Task: estimate the LDA result for WMo3Te8 (space group Imm2) (remark: doubtful).
Answer: electron effective mass 0.49 m_e